Simulation summary

SG4 gives the ZrRuIrAl (110) surface (#216) (8.8 Å thick film) a surface energy γ of 2.5 J/m2.

MACE-MPA-0 (machine-learned potential) gives the Ba2Ag (100) surface (#139) (12.2 Å thick film) a surface energy γ of 0.4 J/m2.

PET-OMat-S (machine-learned potential) gives the monoclinic Pt3Si (010) surface (3.9 Å thick film) a surface energy γ of 1.6 J/m2.

DFT-LDA gives the (100) surface of PbHg4Se5 (Imm2) (4.4 Å film) (remark: doubtful: it includes the strain energy of another functional's geometry) a surface energy γ of 0.4 J/m2.

DFT (PBEsol) predicts that the Ba2NiF6 (0001) surface (#164) (9.0 Å thick film) has a surface energy γ of 0.4 J/m2.

r2SCAN meta-GGA predicts that the TaRh4Al5 (110) surface (#123) (4.2 Å thick film) has a surface energy γ of 2.1 J/m2.

r2SCAN meta-GGA predicts that the PdS (101) surface (#131) (9.1 Å thick film) has a surface energy γ of 0.7 J/m2.

rev-vdW-DF2 predicts that the CsRbPtC2 (11-20) surface (#156) (8.2 Å thick film) (remark: doubtful: it includes the strain energy of another functional's geometry) has a surface energy γ of 0.4 J/m2.

MACE-MPA-0 (machine-learned potential) gives the Ti2Cu3Al (10-10) surface (#194) (4.3 Å thick film) a surface energy γ of 1.6 J/m2.

r2SCAN+D3(BJ) predicts that the (10-10) surface of Ca2Mg3Ir (P63/mmc) (10.2 Å film) has a surface energy γ of 0.9 J/m2.

DFT-LDA gives the IrCoGe2 (110) surface (#225) (8.5 Å thick film) (remark: doubtful: it includes the strain energy of another functional's geometry) a surface energy γ of 0.9 J/m2.

DFT-LDA predicts that the (001) surface of Pb2O3 (P21/c) (14.4 Å film) (remark: doubtful: it includes the strain energy of another functional's geometry) has a surface energy γ of 0.9 J/m2.

DFT (PBEsol) predicts that the (10-10) surface of Nb2Ru (P-3m1) (11.7 Å film) has a surface energy γ of 2.9 J/m2.

DFT (PBEsol) predicts that the Ba2N2F (010) surface (#15) (8.2 Å thick film) has a surface energy γ of 0.6 J/m2.

HSE06 hybrid DFT predicts that the (010) surface of BaSi2 (C2/m) (10.4 Å film) (remark: doubtful: it includes the strain energy of another functional's geometry) has a surface energy γ of 0.6 J/m2.

DFT-LDA predicts that the InGaSSe (100) surface (#31) (7.8 Å thick film) (remark: doubtful: it includes the strain energy of another functional's geometry) has a surface energy γ of 0.6 J/m2.

SOGGA predicts that the (100) surface of NpNi2Ge2 (I4/mmm) (4.0 Å film) (remark: not the ground state; doubtful: it includes the strain energy of another functional's geometry) has a surface energy γ of 1.7 J/m2.

r2SCAN meta-GGA predicts that the (10-10) surface of Sc3Pd2Cu (P-3m1) (11.9 Å film) has a surface energy γ of 1.5 J/m2.

MACE-MPA-0 (machine-learned potential) predicts that the Na2TlNbO4 (100) surface (#121) (11.8 Å thick film) has a surface energy γ of 0.4 J/m2.

r2SCAN+SOC gives the Ga3NAsSb (010) surface (#8) (3.8 Å thick film) (remark: doubtful: it includes the strain energy of another functional's geometry) a surface energy γ of 0.3 J/m2.

SevenNet-l3i5 (machine-learned potential) gives the (001) surface of CsF2 (I4/mmm) (10.7 Å film) a surface energy γ of 0.2 J/m2.

PET-OMat-S (machine-learned potential) predicts that the Mn5FeCo6 (010) surface (#65) (17.9 Å thick film) has a surface energy γ of 2.4 J/m2.

HSE06 hybrid DFT gives the KMnSbI6 (11-20) surface (#149) (3.8 Å thick film) (remark: doubtful: a label or description may not fit the structure that was computed) a surface energy γ of 0.1 J/m2.

BEEF-vdW gives the (100) surface of MnNi3 (I4/mmm) (5.2 Å film) (remark: not the ground state; doubtful: it includes the strain energy of another functional's geometry) a surface energy γ of 2.0 J/m2.